Computed values

* orthorhombic ZrHf₂CN₂ (Immm), (100) facet, 9.7 Å film: r2SCAN+SOC density of states within about 0.2 eV of the Fermi level 0.380 states/eV per atom
* rhombohedral VTi₂WC₄ (R3m): HSE12s density of states within about 0.2 eV of the Fermi level 0.335 states/eV per atom
* orthorhombic Ga₂InPd₈ (Immm), (001) facet, 12.1 Å film: r2SCAN density of states within about 0.2 eV of the Fermi level 0.342 states/eV per atom
* tetragonal Al₃CuCo₂ (P4/mmm), (110) facet, 8.0 Å film: r2SCAN density of states within about 0.2 eV of the Fermi level 0.563 states/eV per atom
* Ca2YAg (P4mm), (110) surface, 10.3 Å film: HSE06 density of states within about 0.2 eV of the Fermi level 0.863 states/eV per atom
* hexagonal NiZr₂P₂ (P6₃/mmc), (101̄0) facet, 13.0 Å film: LDA density of states within about 0.2 eV of the Fermi level 0.354 states/eV per atom
* rhombohedral GaIn₂AgSc₄ (R3̄m), (101̄0) facet, 7.0 Å film: r2SCAN density of states within about 0.2 eV of the Fermi level 0.757 states/eV per atom
* tetragonal IrMo (P4/mmm), (110) facet, 9.7 Å film: LDA (VWN) density of states within about 0.2 eV of the Fermi level 1.004 states/eV per atom
* InPt₂Y, film, in (010) orientation,, about 9 Å thick (on the ordered crystal's own axes), with Ga for the outermost In: PBEsol density of states within about 0.2 eV of the Fermi level 0.490 states/eV per atom
* tetragonal Ir₅MoTi₄ (P4/mmm), (101) facet, 8.5 Å film: HSE06 density of states within about 0.2 eV of the Fermi level 0.459 states/eV per atom
* MnAuAg (I4mm), (110) surface, 9.4 Å film: HSE06 density of states within about 0.2 eV of the Fermi level 0.345 states/eV per atom, spin polarisation near the Fermi level -15.94 %, largest spin moment on one atom 4.607 μB
* tetragonal ZnPd₄Ti₄ (I4/mmm): MS0 density of states within about 0.2 eV of the Fermi level 0.783 states/eV per atom
* monoclinic Sn₃In₈ (C2/m), (100) facet, 5.1 Å film: r2SCAN density of states within about 0.2 eV of the Fermi level 0.514 states/eV per atom
* tetragonal Sc₂Ca₂Sb₂P (I4/mmm), (100) facet, 12.1 Å film: PBEsol density of states within about 0.2 eV of the Fermi level 0.671 states/eV per atom
* Ti5C4O (Immm), (001) surface, 22.8 Å film: HSE06 density of states within about 0.2 eV of the Fermi level 0.195 states/eV per atom
* orthorhombic Y₃GeTe₂ (Immm), (100) facet, 8.4 Å film: HSE06 density of states within about 0.2 eV of the Fermi level 0.447 states/eV per atom